With HSE06 on r2SCAN geometries, we obtain for a Zn atom (neighbours O at 1.89, 1.99, 2.00 and 2.02 Å; nearest metal Zn at 2.61 Å; 3.93 Å from the defect) at interstitial H (charge +1; as a hydroxyl; nearest metals Zn at 2.5 Å, In at 2.6 Å, Zn at 2.6 Å, Zn at 2.6 Å and Zn at 2.6 Å) in a-InZnO (In:Zn = 1:3) (remark: such values missed their lab check; a learned potential made the glass) a ⁶⁷Zn quadrupolar coupling constant C_Q of -17.8 MHz and a quadrupole asymmetry parameter η of 0.68.

Calculations on a Zn atom (bonded to 5 O; to 4 O without the defect; 3.48 Å from the defect) at an O vacancy (charge +2; the missing O was bonded to 1 Ga and 2 Zn; nearest metals Zn at 2.1 Å, Zn at 3.1 Å, Zn at 3.3 Å, Zn at 3.4 Å and In at 3.4 Å) in amorphous InGaZnO₄ with a low mass density of 5.24 g cm⁻³ with LAK on r2SCAN geometries (remark: such values missed their lab check; a learned potential made the glass; includes a lasting rearrangement of the glass) yield a ⁶⁷Zn quadrupolar coupling constant C_Q of -13.7 MHz.